Na3SmBr6 in R-3, p-type carriers
functional: r2SCAN with spin–orbit coupling
Seebeck coefficient at 300 K (doping 1e+18 per cm³): 665 μV/K
Seebeck coefficient at 300 K (doping 1e+19 per cm³): 467 μV/K
Seebeck coefficient at 300 K (doping 1e+20 per cm³): 273 μV/K
Seebeck coefficient at 300 K (doping 1e+21 per cm³): 97 μV/K